## ReB2 in R-3m, +1.6% biaxial strain in the (10-10) plane
r²SCAN+SOC results
DOS near EF (about ±0.2 eV): 0.286 states/eV per atom
E_strained − E_unstrained: 9.582 meV per atom
average in-plane stress (tensile positive): 10.22 GPa

## orthorhombic Al4 Pt1 Rh3 in Pmmm, at 6 gigapascals
WC results
DOS near EF (about ±0.2 eV): 0.267 states/eV per atom

## monoclinic Hg1 P1 Sb1 in Cm, under uniaxial strain of +1.6% in the [010] direction
r²SCAN-L results
DOS near EF (about ±0.2 eV): 0.103 states/eV per atom

## tetragonal Al1 Ga2 Ir3 in P4/mmm, (001)-plane biaxial strain: -0.75%
TM results
remark: doubtful: the average over energy may be far from the value at the Fermi level itself, and can even change the other way
DOS near EF (about ±0.2 eV): 0.360 states/eV per atom

## tetragonal C1 Mo2 Si2 Sr1 in P4/mmm, applied [100]–[001] shear of +1.2%
vdW-DF3-opt1 results
DOS near EF (about ±0.2 eV): 0.484 states/eV per atom

## HfInS2 in R-3m
r²SCAN+SOC results
DOS near EF (about ±0.2 eV): 0.389 states/eV per atom
mean Fermi speed: 6.067 10⁵ m/s

## monoclinic ordered W0.625Mo0.375 in Pm
TPSS results
DOS near EF (about ±0.2 eV): 0.453 states/eV per atom

## orthorhombic Pt2 Ta1 in Cmcm
MS-B86bl results
DOS near EF (about ±0.2 eV): 0.388 states/eV per atom